DFT results

Compound; Case; Theory; Remark; Result
reaction Rh(CO)* → Rh* + CO* on Rh(111) precovered with 9.9 AlCl per nm²; 1.01 nm² surface supercell; r2SCAN+rVV10//rev-vdW-DF2; "the same calculation in rev-vdW-DF2 missed its lab check on clean surfaces' barriers; the surface itself rearranges; the layer rearranges into a higher form than its reference, and a lower one may exist; the slab's lower magnetic state isn't used"; intrinsic activation energy of the surface step, from the adsorbed reactant 1.18 eV
reaction Al(N(CH3)2)(CH3)* → Al(N(CH3)2)* + CH3* on Mo(321); -; optB88-vdW//rev-vdW-DF2; the same calculation in rev-vdW-DF2 missed its lab check; intrinsic activation energy of the surface step, from the adsorbed reactant 0.18 eV
SiH3N(C(CH3)(NCH3))(CH3)* → SiH2N(C(CH3)(NCH3))(CH3)* + H* on the Ni/Si-terminated NiSi(111) surface; -; rev-vdW-DF2; "this method missed its lab check; the barrier may be too low, as DFT didn't follow the whole path; it probably has a faster way to split"; "intrinsic activation energy of the surface step, from the adsorbed reactant 0.10 eV; apparent activation barrier, referenced to the gas-phase reactant -2.27 eV"
surface step SiIOC(CH3)(CHC(CH3)(O))* → SiOC(CH3)(CHC(CH3)(O))* + I* on the Si-terminated NiSi2(111) surface; -; RPBE//rev-vdW-DF2; close to its periodic image, so may depend on the cell's size; intrinsic activation energy of the surface step, from the adsorbed reactant 0.30 eV
splitting of surface-bound AlO into adsorbed aluminum and oxygen atoms on Ru(0001); -; RPBE//rev-vdW-DF2; -; intrinsic activation energy of the surface step, from the adsorbed reactant 0.39 eV
the reaction Ni(CH2CHCH)* → Ni* + CH2CHCH* on Ni(111); -; optB88-vdW//rev-vdW-DF2; the same calculation in rev-vdW-DF2 missed its lab check; intrinsic activation energy of the surface step, from the adsorbed reactant 0.30 eV
surface reaction Sc(C2H4)Cl2_ads → ScCl2_ads + C2H4_ads at the Al/Sc-terminated (111) surface of Al3Sc; -; r2SCAN+rVV10//rev-vdW-DF2; the same calculation in rev-vdW-DF2 missed its lab check; intrinsic activation energy of the surface step, from the adsorbed reactant 0.46 eV
the reaction Ni(CH3CH(CH2)CH3)(tmeda)Cl* → Ni(CH3C(CH2)CH3)(tmeda)Cl* + H* on Al/Ni-terminated NiAl(110); tmeda: tetramethylethylenediamine; RPBE//rev-vdW-DF2; -; intrinsic activation energy of the surface step, from the adsorbed reactant 1.52 eV
the reaction CH2C(CH2)OH* → CH2C(CH)OH* + H* on Ir(111); -; r2SCAN+rVV10//rev-vdW-DF2; the same calculation in rev-vdW-DF2 missed its lab check; intrinsic activation energy of the surface step, from the adsorbed reactant 0.57 eV
dissociation of adsorbed COOH into adsorbed CO2 and H on the Al/Ir-terminated IrAl(110) surface; -; RPBE//rev-vdW-DF2; -; intrinsic activation energy of the surface step, from the adsorbed reactant 0.95 eV
splitting of chemisorbed CH3CCH3 into adsorbed CH3CCH2 and a hydrogen adatom on Si-terminated WSi2(112) with the tetragonal structure; -; rev-vdW-DF2; this method missed its lab check; intrinsic activation energy of the surface step, from the adsorbed reactant 0.84 eV
SiCl3I* → SiCl3* + I* step on ruthenium/silicon-terminated CsCl-type RuSi(110); -; RPBE//rev-vdW-DF2; the reactant is unbound in this method, so this means little; intrinsic activation energy of the surface step, from the adsorbed reactant 0.64 eV
decomposition CHNH2* → CHNH* + H* over MnP-structured RhSi (011), Si termination, axes b < a < c; -; optB88-vdW//rev-vdW-DF2; "the same calculation in rev-vdW-DF2 missed its lab check; the barrier may be too low, as DFT didn't follow the whole path"; intrinsic activation energy of the surface step, from the adsorbed reactant 0.78 eV
HCOOH(ads) → COOH(ads) + H(ads) on the W(110) surface; -; r2SCAN+rVV10//rev-vdW-DF2; the same calculation in rev-vdW-DF2 missed its lab check; "intrinsic activation energy of the surface step, from the adsorbed reactant 0.47 eV; apparent activation barrier, referenced to the gas-phase reactant -1.65 eV"
surface step Zn(C2H5)(acac)* → Zn(C2H5)* + acac* on the Cu(111) surface; acac: acetylacetonate; RPBE//rev-vdW-DF2; the reactant is unbound in this method, so this means little; intrinsic activation energy of the surface step, from the adsorbed reactant 0.24 eV
Rh(C2H4)Cl2* → RhCl2* + C2H4* on Al/Rh-terminated RhAl(110); -; r2SCAN+rVV10//rev-vdW-DF2; "the same calculation in rev-vdW-DF2 missed its lab check; DFT didn't follow the whole path"; intrinsic activation energy of the surface step, from the adsorbed reactant 0.59 eV
surface reaction cyclo[C(CHCH3)CHCHCHCH](ads) → cyclo[C(CHCH2)CHCHCHCH](ads) + H(ads) on IrSi(011) (Si termination, b < a < c setting); -; RPBE//rev-vdW-DF2; -; "intrinsic activation energy of the surface step, from the adsorbed reactant 1.24 eV; apparent activation barrier, referenced to the gas-phase reactant 0.51 eV"
the reaction NO* → N* + O* on Mo/Si-terminated tetragonal MoSi2(110); -; r2SCAN+rVV10//rev-vdW-DF2; the same calculation in rev-vdW-DF2 missed its lab check; intrinsic activation energy of the surface step, from the adsorbed reactant 0.04 eV
the reaction Ti(CH3NCH2)* → Ti* + CH3NCH2* on Al-terminated Al3Ti(110); -; r2SCAN+rVV10//rev-vdW-DF2; the same calculation in rev-vdW-DF2 missed its lab check; intrinsic activation energy of the surface step, from the adsorbed reactant 1.47 eV
the reaction Co(tmeda)* → Co(CH3N(CH2)CH2CH2N(CH3)CH3)* + H* on Si-terminated CoSi2(111); tmeda: tetramethylethylenediamine; RPBE//rev-vdW-DF2; -; intrinsic activation energy of the surface step, from the adsorbed reactant 1.09 eV